Simulation summary

- Ru(dmbd)(CO)3 adsorbed on Ru(0001) precovered with 7.5 CO per nm², 1.59 nm² cell, dmbd: 2,3-dimethylbutadiene: RPBE//rev-vdW-DF2 (remark: the same calculation in rev-vdW-DF2 missed its lab check on clean surfaces) Ead (negative = bound) 0.70 eV
- amorphous mixed oxide of indium, gallium and zinc in the atomic proportions 5:1:3, O atom (neighbours Ga at 1.89 Å (which has 5 O), In at 2.11 Å (4 O), In at 2.42 Å (6 O), In at 2.61 Å (6 O); 2.82 Å from the defect) at an O vacancy with one H 2.5 Å away (charge -1; as H on metal; the missing O was bonded to 2 In, 1 Ga and 1 Zn; the metals nearest to the vacant site are In at 1.8 Å, In at 1.9 Å, In at 2.7 Å, In at 3.3 Å and Ga at 3.6 Å): LAK on r2SCAN geometries (remark: such values missed their lab check; a learned potential made the glass; it may ionize in a larger cell; metals trap two of the electrons, and in HSE06 such forms are almost never as stable as charge +1) ¹⁷O quadrupole coupling constant (C_Q) -2.41 MHz, η (EFG) 0.69
- GaP in F-43m, #216, Ga-site Mg at the Ga core of the 90° Lomer dislocation, Burgers vector 1/2⟨110⟩, line along ⟨110⟩, glide plane (001), core structure: 5/7 ring, one defect per 15.4 Å of line: dielectric-dependent r2SCAN hybrid on r2SCAN geometries (remark: the same calculation in r2SCAN missed its lab check in Si; includes the potential of a charged line, which depends on the cell; the crystal between the cell's cores is strongly sheared) dislocation binding energy of the defect with charge -1, positive if attractive 0.49 eV
- monoclinic HfO2 in P2_1/c, #14, Sn_Hf-Sc_Hf pair, charge 0, spin 1/2, about C1 symmetry, nucleus: O with 3 Hf at 2.04 to 2.19 Å, 2.69 Å from the atom with the most spin: PBEsol on HSE06 geometries a_iso(¹⁷O) -7.17 MHz, ¹⁷O anisotropic HFCC A_aniso (A∥ = A_iso + 2A_aniso) -12.7 MHz, Voronoi spin population of the atom 0.081 electrons
- Rh(hfac)(CO)2(ads) → Rh(hfac)(CO)(ads) + CO(ads) on Rh(111) bearing 23.5 B atoms per square nanometre, 1.57 nm² cell, hfac: hexafluoroacetylacetonate: rev-vdW-DF2 (remark: the layer has a lower arrangement that the search missed; the barrier may be too high, as the path starts above the reactants' lowest state; the surface itself rearranges; the search may have missed a lower arrangement of the layer) length of the breaking Rh-C bond in the transition state 2.56 Å, imaginary frequency of the transition state (magnitude, rigid slab) 148 1/cm, net adsorbate charge at the transition state from Bader analysis -2.21 e, E_ZPE(TS) − E_ZPE(IS) -0.01 eV
- ZrSiO4 in I4_1/amd, #141, H_i-H_i pair, charge +1, spin 1/2, about C1 symmetry, nucleus: O with 1 H at 0.99 Å, 1 Si at 1.69 Å and 2 Zr at 2.30 to 2.59 Å, 2.3 Å from the atom with the most spin: HSE (remark: this charge is never the stable one) oxygen-17 hyperfine interaction tensor eigenvalue closest to zero 4.25 MHz, ¹⁷O principal hyperfine coupling constant (middle by magnitude) 7.26 MHz, ¹⁷O HFC principal value Aii (greatest in magnitude) 7.62 MHz, core-polarisation term of the isotropic ¹⁷O HFCC -0.01 MHz
- transformation of HCl plus Hf(OH)3(NH2) into NH3 plus HfCl(OH)3 under aqueous conditions, undissociated molecules at 1 mol/L in pure water, no explicit solvent: ωB97M-V/C-PCM//B3LYP-D4 (remark: checked against only a few measurements) reaction Gibbs energy ΔrG at 25 °C -110.7 kJ/mol
- hydroxylated h-La2O3(0001) with 10.0 OH nm⁻², C atom (in C3H7AlO; bonded to H, O and 2 C) of the adsorbed product of the step O-H* + O-AlMe(OiPr)* → (O)2Al(OiPr)* + CH4 (earlier: AlMe2(OiPr) monomer binds at O-H and loses Me as CH4), coverage 0.83 per nm²: r2SCAN+rVV10 (remark: one of several forms of this termination; the surface is metastable, as it has a lower form; the product may have lower forms) C–H bond length 1.10 Å, C–O bond length 1.41 Å, lower end of the C–C bond-length range 1.52 Å, longest C-C bond distance 1.53 Å, vertical distance above the highest heavy atom of the adsorbate-free surface 2.5 Å
- H/Ge(100)-(2×1) with H-Ge-Ge-H dimers, etch step (*Ge)2(*GeH)Ge(NH2) + HF(g) → (*Ge)2GeF(NH2) + *GeH2 (HF breaking the Ge-Ge dimer bond), 1.28 nm² cell: transition-state theory on HSE06-D3(BJ)//r2SCAN+rVV10 (remark: r2SCAN+rVV10 missed its lab check on barriers; a higher saddle may lie on the way) log₁₀ of the barrier-crossing rate (s⁻¹ per free site) from the gas phase at 250 °C and 1 Torr -5.3, log₁₀ of the barrier-crossing rate (s⁻¹ per free site) from the gas phase at 600 °C and 1 Torr -1.8, log10 of the rate constant in s⁻¹ for reaction from the adsorbed state at 25 °C -12.9, log10 of the rate constant in s⁻¹ for reaction from the adsorbed state at 250 °C -1.6, log10 of the rate constant in s⁻¹ for reaction from the adsorbed state at 600 °C 4.5
- clean RuO2(110) surface, ordered monolayer of the carboxylic acid C9H18O2 (R-COOH → RCOO* + H*, R = octyl, H* on a surface anion): r2SCAN+rVV10 on rev-vdW-DF2 geometries (remark: not checked against measurements; r2SCAN+rVV10's magnetism here may be an artefact; a small difference, which magnifies errors; at one density or more, without spin, though the layer may be magnetic) differential reaction energy per molecule from 2.55 to 3.40 molecules/nm² (negative = favorable) -2.1 eV
- the aqueous cleavage of the Ge-O bond of GeH(GeH3)2-OH (a cluster model of germanium) by acid hydrolysis with H3O⁺, 3 further explicit waters, etchant at 1 mol/L, associative path: LC-ωPBE-D3(BJ)/SMD//B3LYP-D4 (remark: this method missed its lab check; the change with temperature is unreliable; rough, as its top isn't a saddle) base-10 logarithm of the per-bond Eyring rate in s⁻¹ at 80 °C and an etchant concentration of 1 mol L⁻¹ 7.4, base-10 logarithm of the per-bond Eyring rate in s⁻¹ at 160 °C and an etchant concentration of 1 mol L⁻¹ 6.8
- reaction Hf(MeCp)* → Hf(cyclo[C(CH2)CHCHCHCH])* + H* on Si-terminated HfSi(210) (axes b < c < a): rev-vdW-DF2 (remark: this method puts whole depositions too far uphill) ΔE of reaction with adsorbates at infinite separation 0.05 eV